DFT results

We ran r²SCAN on Pd solute at the Σ19 (116)/[1$\bar{1}$0] symmetrical tilt grain boundary of bcc Mo (one solute atom per 0.61 nm²) (remark: not checked against measurements) and found that its segregation energy to the free surface, referenced to a substitutional solute in bulk Mo, without solute migration to another surface site after cleavage (negative favours segregation) is -2.03 eV.